Computed values

r²SCAN predicts that Y2GeO5 (space group P21/c) has an rms atomic displacement of yttrium per Cartesian direction at 298 K of 0.067 Å, an rms atomic displacement of germanium per Cartesian direction at 298 K of 0.064 Å and an rms atomic displacement of oxygen per Cartesian direction at 298 K of 0.085 Å.